Calculated properties

Q: What does r2SCAN give for a lanthanum vacancy defect complexed with nitrogen incorporated on the oxygen sublattice in A-La2O3 (charge +1, at a 4-fold site of O, C1 symmetry, local vibrational mode: the 2nd highest of 3, an asymmetric O-N-O stretch) (remark: its lab check passed, but had no case like this)?
A: The isotopic shift in harmonic frequency on replacing the defect's ¹⁴N with ¹⁵N is -16.6 cm⁻¹.

Q: What does r2SCAN give for sodium incorporated on the gallium sublattice in wurtzite GaN (charge -2, C3v symmetry, local vibrational mode: the 7th highest of 7, mainly a stretch of N-Na, in a phonon gap) (remark: its lab check passed, but had no case like this)?
A: The ν_harm(¹⁵N) − ν_harm(¹⁴N) for substitution of one N at a distance of 2.20 Å from the defect Na is -11.1 cm⁻¹.

Task: estimate the r2SCAN result for nitrogen incorporated on the oxygen sublattice complexed with nitrogen incorporated on the oxygen sublattice in rhombohedral perovskite LaAlO3 (charge +3, C1 symmetry, local vibrational mode: the only one, mainly a stretch of N-N) (remark: its lab check passed, but had no case like this).
Answer: ¹⁴N → ¹⁵N isotope shift of the harmonic frequency with both defect N atoms substituted -62.8 cm⁻¹

Task: estimate the r2SCAN result for C on Al's site next to Mg on Al's site in α-Al2O3 (R-3c) (charge +3, C1 symmetry, local vibrational mode: the 2nd highest of 3) (remark: its lab check passed, but had no case like this; the ground state's spin is unsure).
Answer: harmonic isotope shift ν(¹³C) − ν(¹²C) for substitution of the defect C atom -39.0 cm⁻¹

Q: What does r2SCAN give for silicon incorporated on the hafnium sublattice complexed with nitrogen incorporated on the oxygen sublattice in HfZrO4 (Pc) (polar orthorhombic phase, Hf and Zr in alternate (001) planes, charge +2, at a 4-fold site of O, C1 symmetry, local vibrational mode: the 4th highest of 4) (remark: its lab check passed, but had no case like this)?
A: The isotopic shift in harmonic frequency on replacing the defect's ¹⁴N with ¹⁵N is -0.7 cm⁻¹ and the Δω_harm (²⁸Si→³⁰Si at defect Si) is -4.0 cm⁻¹.

Task: estimate the r2SCAN result for nitrogen incorporated on the arsenic sublattice complexed with magnesium incorporated on the gallium sublattice in cubic GaAs (charge -1, C3v symmetry, local vibrational mode: the 3rd highest of 3).
Answer: isotopic shift in harmonic frequency on replacing the defect's ¹⁴N with ¹⁵N -0.6 cm⁻¹ and change in harmonic vibrational wavenumber when magnesium-26 replaces magnesium-24 in the defect center -6.0 cm⁻¹

Q: What does r2SCAN give for a native oxygen interstitial complexed with chlorine incorporated on the oxygen sublattice in monoclinic ZrO2 (P2_1/c) (charge +1, at a 3-fold site of O, C1 symmetry, local vibrational mode: the only one, mainly a stretch of O-O) (remark: its lab check passed, but had no case like this)?
A: The harmonic ¹⁶O → ¹⁸O isotope shift for the defect O atom is -24.6 cm⁻¹ and the harmonic mode shift Δν upon ¹⁸O labeling of one ¹⁶O site 1.48 Å away from the defect O is -25.0 cm⁻¹.

Task: estimate the r2SCAN result for sodium incorporated on the indium sublattice in cubic In2O3 (charge 0, C2 symmetry, local vibrational mode: the only one, mainly a stretch of O-O) (remark: its lab check passed, but had no case like this).
Answer: harmonic ¹⁶O → ¹⁸O isotope shift for the defect O atom -22.6 cm⁻¹ and harmonic mode shift Δν upon ¹⁸O labeling of one ¹⁶O site 1.51 Å away from the defect O -22.4 cm⁻¹

Q: What does r2SCAN give for a hydrogen interstitial complexed with titanium incorporated on the molybdenum sublattice in molybdenite (MoS2) (P6_3/mmc) (2H polytype, at the measured lattice, charge -1, Cs symmetry, local vibrational mode: the 2nd highest of 3, a bend or wag of H across its bond to S) (remark: the structure may be metastable in r2SCAN)?
A: The harmonic frequency shift Δω for ³⁴S substituting for one ³²S at a distance of 1.35 Å from the defect's hydrogen is -3.0 cm⁻¹.

Q: What does r2SCAN give for a selenium vacancy defect complexed with nitrogen incorporated on the selenium sublattice in sphalerite ZnSe (charge -1, Cs symmetry, local vibrational mode: the highest of 4, mainly a stretch of Zn-N) (remark: the structure may be metastable in r2SCAN)?
A: The isotopic shift in harmonic frequency on replacing the defect's ¹⁴N with ¹⁵N is -18.2 cm⁻¹.

Task: estimate the r2SCAN result for O on P's site next to O on P's site in zinc-blende InP (F-43m) (charge +2, C2v symmetry, local vibrational mode: the 3rd highest of 6, shared by the defect's O and O) (remark: the structure may be metastable in r2SCAN).
Answer: ¹⁶O → ¹⁸O isotope shift of the harmonic frequency (both defect O atoms substituted) -19.7 cm⁻¹

Task: estimate the r2SCAN result for a zinc vacancy defect complexed with sulfur incorporated on the oxygen sublattice in wurtzite ZnO (P6_3mc) (charge 0, Cs symmetry, local vibrational mode: the 3rd highest of 4 found about its light atoms, in a phonon gap) (remark: its lab check passed, but had no case like this).
Answer: vibrational isotope shift Δν in the harmonic approximation with the defect's S changed from ³²S to ³⁴S -3.0 cm⁻¹ and change in harmonic vibrational frequency on ¹⁸O labelling of one ¹⁶O lying 1.75 Å from the S of the defect -10.3 cm⁻¹